r²SCAN+D3(BJ) run on GaAl3As2PSb in Cm finished: formation energy = -0.46 eV/atom